{"compound": "InGaZnO4 with an amorphous structure", "system": "Zn atom (neighbours O at 1.88, 1.90 and 2.02 Å; H at 1.73 Å; nearest metal Zn at 2.71 Å; 1.73 Å from the defect) at interstitial H (charge 0; as H on metal; nearest metals Zn at 1.7 Å, Zn at 1.7 Å, Ga at 3.1 Å, Ga at 3.2 Å and Zn at 3.4 Å)", "method": "HSE06 on r²SCAN geometries", "remark": "a learned potential made the glass; the structure isn't a minimum in HSE06; this form is never the stable one in HSE06", "net s spin on the atom (in its PAW sphere) [electrons]": -0.011, "net p spin on the atom (in its PAW sphere) [electrons]": 0.017, "net d spin on the atom (in its PAW sphere) [electrons]": 0.058}